DFT results

Meep, on r2SCAN predicts that NdCd₄ intermetallic in Imma has a WGP extinction ratio at 193 nm of 4.4 dB and a wire-grid polarizer transmittance at 193 nm of 25 %.

Meep, on r2SCAN with the gap of HSE06 gives SrMg3GeN4 in P42/m a WGP extinction ratio at 193 nm of 32.2 dB and a wire-grid polarizer transmittance at 193 nm of 30 %.